r²SCAN+rVV10 predicts that MgSnAs2 (space group Pna21) has a ρ_calc of 4.44 g cm⁻³, a formation energy with respect to competing phases of -20 meV/atom and an E_coh per atom of 3.25 eV atom⁻¹. DFT-r2SCAN predicts that Ti7Al3B20 (space group P6/mmm) has a ρ_calc of 4.11 g cm⁻³, a formation energy with respect to competing phases of 38 meV/atom, an E_coh per atom of 6.34 eV atom⁻¹ and a Fermi-level density of states of 0.17 per eV per atom. DFT-r2SCAN predicts that CoPrB4 (space group I4/mmm, no. 139) has a ρ_calc of 6.32 g cm⁻³, a formation energy with respect to competing phases of 31 meV/atom and a Fermi-level density of states of 0.16 per eV per atom. DFT-r2SCAN predicts that Ti6In2N7 (space group P-3m1, no. 164) has a ρ_calc of 5.93 g cm⁻³, an E_coh per atom of 5.97 eV atom⁻¹ and a Fermi-level density of states of 0.32 per eV per atom.